DFT results

Crystal & Space group & System & Theory & Remark & Result \\
\hline
free-standing (010) slab of polar orthorhombic (Pca21) Hf$_{0.5}$Zr$_{0.5}$O$_2$ with 6 cation layers & - & polarization along c, alternating Hf and Zr planes, 2 O replaced by NH per 27 Å² cell on each surface & r2SCAN on r2SCAN+rVV10 geometries & not checked against measurements; sensitive to the arrangement of H & vacuum-level difference ΔE$_{vac}$ between the two sides (absolute value) 0.02 eV \\
amorphous phase of Ta$_2$O$_5$ & - & one Kr atom, at one cell's bottleneck, in a ring of 8 Ta and 8 O atoms, centred 1.63 Å from the nearest atom of the undisturbed glass, closest contact Kr to O 2.58 Å, at the transition state & r2SCAN+rVV10 & a learned potential made the glass; bonds of the glass change & krypton partial charge from Bader analysis 0.05 e; largest single-atom displacement of the glass network 1.49 Å; energy cost of deforming the glass 2.25 eV \\
zincblende GaAs & F$\bar{4}$3m & O$_{\mathrm{As}}$ center, spin magnetic moments of 0 and 1 μB in charge states +1 and 0, respectively & HISS + one-dimensional multiphonon theory with HSE06 coupling & one charge is never the lowest (negative U); such values missed their lab check badly, and real capture can be far faster & σ$_p$(T = 300 K) for direct multiphonon capture of a hole at a defect of charge 0 8.9e-20 cm² \\
TiC & Fm$\bar{3}$m & O diffusing interstitially, O_C at rest (C ejected), p(O$_2$) = 1 bar, infinite dilution, compound formation suppressed & PBEsol + harmonic transition-state theory on rescaled r2SCAN geometries and vibrations & not checked against measurements; a lower path may have been missed; beyond the dilute limit, so only a formal value & log₁₀[Φ/(atoms m⁻¹ s⁻¹)] at 100 °C -23.5; log₁₀[Φ/(atoms m⁻¹ s⁻¹)] at 400 °C -5.3; log₁₀[Φ/(atoms m⁻¹ s⁻¹)] at 800 °C 3.2 \\